cubic ordered Mg0.5Cd0.5Ag (space group Fm-3m), neutral Ag vacancy (V_Ag), simulation box of 32 atoms by GGA-PBEsol => electronic DOS in a window of about ±0.4 eV centered on the Fermi energy 0.294 states/eV per atom
monoclinic ordered HfTa1.5Nb1.5C4 (space group Cm), O at the C position (O_C) (site 1 of 8), with 6.25% oxygen by rev-vdW-DF2 => electronic DOS in a window of about ±0.4 eV centered on the Fermi energy 0.288 states/eV per atom
rhombohedral Zn2PBr (space group R3m), ultrathin sheet, 4-layer by PBE+D3(BJ) => cleaving energy 0.32 J m-2
rhombohedral ordered Cs0.5Rb0.5O3Cl (space group R3m) by MACE-MPA-0 (machine-learned potential) => G_VRH 6.52 GPa, E_VRH 16.87 GPa, c11 37.76 GPa, c12 14.23 GPa, c13 13.48 GPa, c33 9.97 GPa
orthorhombic ditantalum pentoxide (space group Cmmm), (010) slab, 6.6 Å thin film by vdW-DF-cx => E_vac − E_VBM 5.52 eV
monoclinic Ga4GeS8 (space group C2/m) by GGA-PBE (remark: doubtful) => average volume per atom 23.5 Å³ per atom
vulcanite (CuTe) (space group Pmmn), sheet, 2 layers by PBE+D3(BJ) => work function φ 4.33 eV
HfTiO4 (space group I41md), (110) surface, 9.4 Å film by HSEsol => E_vac − E_VBM 8.75 eV
tetragonal V2BiLuO8 (space group I-4) by PBE+U => harmonic mean of the directional hole effective masses 1.391 m₀, mixing energy relative to LuVO4 and BiVO4 in the I41/a structure 8.914 meV/atom
tetragonal ruthenium monoaluminide (space group P4/mmm), neutral Ru antisite on the Al site (Ru_Al), Al-rich chemical potentials, 32 atoms per supercell, biaxial ε_∥ = -2.4% in (001) by PET-OMAD-S (machine-learned potential) => defect formation energy 3.05 eV
cubic ordered Cs0.25K0.75Br (space group Im-3m), Te at the Br position (Te_Br), sublattice concentration 1/16 by LDA => total spin magnetic moment of the cell 1 μ_B, largest atomic spin magnetic moment 0.763 μ_B
FeSi-type AlPt, (001) slab, 4.9 Å thin film by r2SCAN+rVV10 => work function φ 4.81 eV
ordered AlTe0.5Se0.5, ultrathin sheet by HSE06@PBE (remark: doubtful) => E_vac − E_VBM 5.52 eV
InAlGa2O6 (space group R3) by LDA (remark: doubtful: it includes the strain energy of another functional's geometry) => E_f -2.33 eV per atom
rhombohedral dibismuth tritelluride (space group R-3m), neutral Bi self-interstitial (Bi_i), Bi-rich chemical potentials, 35 atoms per supercell, biaxial ε_∥ = -2.25% in (0001) by PBEsol+D3(BJ) (remark: doubtful: it includes the strain energy of another functional's geometry) => defect formation energy 2.30 eV
FeCoNi2B4 (space group Pm), Al substituting for Fe, 1 in 4 by LDA => electronic DOS in a window of about ±0.4 eV centered on the Fermi energy 0.422 states/eV per atom
orthorhombic RuWP2 (space group Pmn21) by PET-MAD-S 1.6 (machine-learned potential) => average volume per atom 14.0 Å³ per atom
orthorhombic ordered NiGe0.5Si0.5 (space group Pmn21), (010) slab, 15.8 Å thin film by GGA-PBEsol => work function φ 4.71 eV
trigonal ZrAsBr (space group P3m1), ultrathin sheet, 3-layer by PBE+D3(BJ) (remark: doubtful) => harmonic mean of the directional hole effective masses 0.891 m₀
monoclinic ordered W0.5Mo0.5SSe (space group Pm), ultrathin sheet, 2-layer by LDA (remark: doubtful) => electron effective mass m* 0.80 m₀
monoclinic ordered Ba0.5Sr0.5SnO2 (space group P21) by r²SCAN (remark: doubtful: it includes the strain energy of another functional's geometry) => mixing energy relative to BaSnO2 and SrSnO2 in the P21/c structure 13.72 meV/atom
cubic ordered LiZn0.75Cd0.25As (space group P-43m) by PBE+D3(BJ)+U => longitudinal wave velocity of the polycrystalline aggregate 4.782 km s⁻¹, v_t (polycrystal) 2.872 km s⁻¹, θ_D from the mean sound velocity 365.7 K
Al3As2P (space group Cc) by GFN1-xTB (tight binding) => average volume per atom 21.5 Å³ per atom
rocksalt zirconium(III) nitride, (001) slab, 18.2 Å thin film by revPBE => electronic DOS in a window of about ±0.2 eV centered on the Fermi energy 0.315 states/eV per atom